{"formula": "LiVF6", "sg": "C2/m, monoclinic", "case": "(100) slab, 11.3 Å thick layer", "xc": "CHGNet 0.3.0+D3(BJ) (machine-learned potential)", "surface energy γ [J/m2]": 0.12}
{"formula": "MgLa2Y", "sg": "C2/m", "case": "(100) surface, 7.8 Å film", "xc": "HSE06", "density of electronic states g(E) within roughly 0.2 eV on either side of the Fermi level [states/eV per atom]": 1.112}
{"formula": "baddeleyite (ZrO2)", "case": "(110) slab, 10.9 Å thick layer", "xc": "HSE06", "mean nearest-neighbor separation [Å]": 2.036, "slab thickness d between the centres of the outermost atoms [Å]": 9.312, "minimum atomic pair distance r_min [Å]": 1.930}
{"formula": "Au12AgZn3", "sg": "P4/mmm, tetragonal", "xc": "r²SCAN", "lattice constant a [Å]": 4.098, "unit cell dimension c [Å]": 16.04}
{"formula": "Ta2Ni3", "sg": "P4/nmm, tetragonal", "case": "(100) slab, 9.4 Å thick layer", "xc": "r²SCAN+SOC", "vacuum work function [eV]": 4.24}
{"formula": "ordered KNaSe0.5Te0.5", "sg": "P4mm, tetragonal", "case": "Rb_{Na}, sublattice concentration 1/8", "xc": "PBEsol", "computed max. energy gap near E_F [eV]": 1.739, "computed E_LUMO − E_HOMO [eV]": 1.739}
{"formula": "Ba4LaO5", "sg": "I4, tetragonal", "xc": "r²SCAN", "density of electronic states g(E) within roughly 0.2 eV on either side of the Fermi level [states/eV per atom]": 0.211}
{"formula": "Sr2CuCrO3S", "sg": "P4/nmm, tetragonal", "case": "(100) slab, 7.7 Å thick layer", "xc": "r²SCAN+rVV10", "ionization energy [eV]": 3.47}
{"formula": "Al2NP", "sg": "Pmc21, orthorhombic", "case": "(110) slab, 6.0 Å thick layer", "xc": "HSE06", "computed min. direct gap [eV]": 3.074}
{"formula": "Co2NiAl3", "sg": "Cmmm, orthorhombic", "xc": "PBEsol", "aggregate compressional wave velocity V_P [km s⁻¹]": 6.784, "speed of sound (shear waves, polycrystal) [km s⁻¹]": 3.599, "Debye temperature from elastic constants [K]": 531.4}
{"formula": "Cr5Fe3", "sg": "Cmmm, orthorhombic", "case": "(010) slab, 3.9 Å thick layer", "xc": "PBEsol", "remark": "doubtful: the cells may be in different spin or electronic states, so their differences needn't come from the stated change", "vacuum work function [eV]": 4.81}
{"formula": "TaMoS4", "sg": "Pmma, orthorhombic", "case": "nanosheet, 1L", "xc": "r²SCAN+D3(BJ)", "vacuum work function [eV]": 6.11}
{"formula": "Ba3Rh2BiO9", "sg": "P-3m1, trigonal", "case": "neutral C_{i}, simulation box of 30 atoms", "xc": "PBEsol", "net μ_spin per cell [μB]": 2, "largest atomic spin magnetic moment [μB]": 0.563}
{"formula": "V2MoMn", "sg": "F-43m, cubic", "xc": "r²SCAN", "density of electronic states g(E) within roughly 0.2 eV on either side of the Fermi level [states/eV per atom]": 0.560, "average electron speed at the Fermi level [10⁵ m/s]": 4.819}
{"formula": "Fe2CoPt2Ni", "sg": "P4mm, tetragonal", "case": "(110) slab, 7.5 Å thick layer", "xc": "HSE06", "remark": "doubtful", "spin polarisation near the Fermi level [%]": -20.00}
{"formula": "CrAs2", "sg": "Pnn2, orthorhombic", "xc": "SCAN+rVV10", "computed E_LUMO − E_HOMO [eV]": 0.144}